AgAl3P2Te2 (space group P-4m2) by GGA-PBEsol => volume per atom 24.8 Å3/atom
AlBP2 (space group R3m), under uniaxial strain of +1% in the [0001] direction by GGA-PBEsol => volume per atom 15.9 Å3/atom
TaVGa2 (space group Amm2), (001) in-plane biaxial strain of +0.8% by r2SCAN meta-GGA => cell length a 3.755 angstrom, unit-cell edge length b 3.346 angstrom, c 9.835 angstrom, density ρ 9.981 g/cc, average nearest-neighbor distance ⟨dNN⟩ 2.491 angstrom, minimum first-shell distance around V 2.571 angstrom
TiO2 (space group C2/m) by r2SCAN meta-GGA => lowest optical phonon frequency at Γ (imaginary shown as negative) 139.3 cm⁻¹
Zn2CdO3 (space group Cmc21) by HSE06 hybrid DFT => volume per atom 13.2 Å3/atom
K2LiInBr2Cl4 (space group P1) by MACE-MPA-0 (machine-learned potential) => lowest optical phonon frequency at Γ (imaginary shown as negative) 32.09 cm⁻¹
PbFeO3 (space group Pm-3m) by DFT-LDA => magnetic moment 0.68 Bohr magnetons per atom
MgCdZn2S3Se (space group Cm) by GGA-PBEsol => conduction-band effective mass 0.16 m₀
MgCd3TeS3 (space group Cm) by GGA-PBEsol (remark: doubtful) => orientationally averaged electronic relative permittivity εr,∞ 6.301, long-wavelength index of refraction (isotropic average) 2.510
Li2InBiTe4 (space group P2/m) by GGA-PBEsol => K0 34 GPa
AgAl5 (space group C2/m) by GGA-PBEsol => density of electronic states g(E) within roughly 0.4 eV on either side of the Fermi level 0.383 states/eV per atom
Mo2CrS2Se4 (space group P3m1), (0001) in-plane biaxial strain of -1% by LDA+U (remark: not the ground state; doubtful) => strain energy per atom 2.862 meV atom⁻¹, mean in-plane normal stress in the tension-positive convention -2.353 GPa